Computed values

glassy InGaZnO4, Zn atom (neighbours O at 1.92, 1.94, 1.97 and 2.01 Å; nearest metal Zn at 2.72 Å), quenched, defect-free, sample ID 3 / HSE06 ΔSCF on r²SCAN geometries (remark: not checked against measurements; a learned potential made the glass) / Zn 2p XPS binding energy shift vs. the mean over Zn atoms in the defect-free film: 0.22 eV
pair of neutral Li and Sc atoms in vacuum, lowest electronic state found, relative to the separated-atom limit / scalar-relativistic LDA (remark: not checked against measurements) / pair potential V(r) at r = 0.07 Å: 8108.7 eV / pair potential V(r) at r = 0.1 Å: 4815.5 eV / pair potential V(r) at r = 0.125 Å: 3401.0 eV / pair potential V(r) at r = 0.15 Å: 2530.5 eV / pair potential V(r) at r = 0.2 Å: 1542.9 eV / pair potential V(r) at r = 0.25 Å: 1005.8 eV
hexagonal ScRuSi (P-62m), geometry optimized at the r²SCAN level / r²SCAN + spin-orbit coupling + Boltzmann transport with a constant mean free path (remark: not checked against measurements) / transverse orbital magnetoresistance Δρ/ρ at Bλ = 100 T nm (averaged over three axes): 1.3 % / transverse orbital magnetoresistance Δρ/ρ at Bλ = 1000 T nm (averaged over three axes): 51 % / orbital LMR at B × MFP = 100 T nm (mean of three axes): 0.78 % / orbital LMR at B × MFP = 1000 T nm (mean of three axes): 27 %
amorphous indium gallium zinc oxide with an atomic ratio of In:Ga:Zn = 3:1:2, In atom (bonded to 6 O at 2.07 to 2.62 Å), quenched, defect-free, sample ID 6 / r²SCAN with semicore states (remark: such values missed their lab check, which had only other elements; a learned potential made the glass) / ¹¹⁵In nuclear quadrupole coupling constant (C_Q): -227 MHz
ion-pair process e⁻ + SnCl2(OH2) → [SnCl2]⁻ + [H2O]⁺ + e⁻ (gas phase) / ωB97M-V//ωB97X-D3(BJ) (remark: not checked against measurements) / reaction threshold energy from thermochemistry at 0 K: 11.54 eV
gas-phase dissociative ionization e⁻ + MoCl2(OMe) → MoCl(OMe) + Cl⁺ + 2 e⁻ / ωB97M-V//ωB97X-D3(BJ) (remark: not checked against measurements) / reaction threshold energy from thermochemistry at 0 K: 17.21 eV
amorphous WO3 with one added Li atom, defect charge +1, E_F at mid-gap, mean over cells (lowest-energy site in each) / HSE06 on r²SCAN geometries (remark: not checked against measurements; a learned potential made the glass; the glass settled further in some cells) / solution energy relative to an isolated Li atom: -6.61 eV
amorphous indium-gallium oxide (3:1 In:Ga), In atom (bonded to 6 O; 2.89 Å from the defect) at an O vacancy holding two H (charge +2; as one H on metal and a hydroxyl; the missing O was bonded to 1 In and 2 Ga; nearest metals In at 1.8 Å, Ga at 1.8 Å, Ga at 2.7 Å, Ga at 2.9 Å and Ga at 3.5 Å) / LAK on r²SCAN geometries (remark: such values missed their lab check, which had only other elements; a learned potential made the glass) / ¹¹⁵In nuclear quadrupole coupling constant (C_Q): -114 MHz